DFT results

With HSE06+D3, we obtain for a sheet of Sb2STe2 (R-3m) (2 layers) a me* of 0.10 m0.
With DFT (PBEsol), we obtain for Sn replacing Ti (Sn_{Ti}) (site 1 of 6) in Ti₂CN (P3m1, trigonal) (1 out of 24) an energy of substitution of 6.50 eV.
Calculations on WMo₃ (Fm3̄m, cubic) with MS-PBEl yield a reflectivity at 589 nm of 56.52 %, a n(589 nm) of 4.224, a 589 nm extinction coefficient of 3.401, a n(193 nm) of 1.027 and a 193 nm extinction coefficient of 3.268.
Calculations on KCaAs (P4/nmm, tetragonal) with DFT (PBEsol) yield a Hill shear modulus of 10.96 GPa, an E_VRH of 28.46 GPa, a c11 of 47.93 GPa, a c12 of 3.54 GPa and a c13 of 17.76 GPa.
With DFT (r2SCAN), we obtain for CoPt(001) (I4₁/amd, tetragonal) (9.4 Å slab) (remark: doubtful: it includes the strain energy of another functional's geometry) a surface energy of 2.10 J/m^2.
With PET-MAD-S 1.6 (machine-learned potential), we obtain for Sc₆Bi₂SbSe₃ (C2/m, monoclinic) an aggregate shear-wave velocity VS of 2.562 km/s and an elastic-constant Debye temperature TD of 296.2 K.
With HSE12s, we obtain for PdCuSn (I4/mmm, tetragonal) a D(E) averaged from about 0.4 eV below to about 0.4 eV above EF of 0.281 states/eV per atom.
Calculations on BaBi₃ (C2/m, monoclinic) with hybrid DFT (HSE06) yield a D(E) averaged from about 0.4 eV below to about 0.4 eV above EF of 0.220 states/eV per atom.
With DFT (r2SCAN), we obtain for ZrCu₅Al₇ (C2, monoclinic) a lattice constant a of 9.929 Å, a unit-cell parameter b of 8.510 Å and a lattice parameter c of 5.055 Å.
With DFT (PBEsol), we obtain for a neutral Ga vacancy (site 1 of 2) in In2GaP3 (R3) (24-atom cell) (remark: doubtful: the moment doesn't fit the electron count, so bands are partly filled on this k-mesh) a calculated maximum gap around the Fermi energy of 0.495 eV and a calculated E_LUMO − E_HOMO of 0.000 eV.
Calculations on K replacing Sr (K_{Sr}) (12-fold site) in Sr₃Pt₄Ge₂ (C2/m, monoclinic) (1 out of 9) with DFT (r2SCAN) yield a lattice constant a of 11.60 Å, a unit-cell parameter b of 4.290 Å, a lattice parameter c of 9.108 Å, an average distance from the dopant site to its 12 nearest neighbors of 3.462 Å and a volumetric strain based on volume per atom of 0.680 %.
With r2SCAN+rVV10, we obtain for Au replacing Ir (Au_{Ir}) (site 2 of 2) in TiCrIr₆ (P6̄m2, hexagonal) (1 out of 18) an energy of substitution of 1.33 eV.
With DFT (r2SCAN), we obtain for a neutral Ti-on-Pd antisite in TiRh2Pd (P4/mmm) (32-atom cell) a D(E) averaged from about 0.4 eV below to about 0.4 eV above EF of 0.745 states/eV per atom.
Calculations on Al replacing Zn (Al_{Zn}) in Y₂Ni₃ZnGe₄ (P4̄m2, tetragonal) (1 out of 4) with hybrid DFT (HSE06) yield an energy of substitution of -0.37 eV.
Calculations on Pd₂B(010) (Pnnm, orthorhombic) (10.2 Å slab) with r2SCAN+SOC (remark: doubtful: it includes the strain energy of another functional's geometry) yield a surface energy of 1.71 J/m^2.
With MS-B86bl, we obtain for a neutral vacant C site (Va_{C}) (next to 3 Mo and 3 Ta) in TaNbMo₂C₂ (P3m1, trigonal) (24 atoms per supercell) a D(E) averaged from about 0.4 eV below to about 0.4 eV above EF of 0.532 states/eV per atom.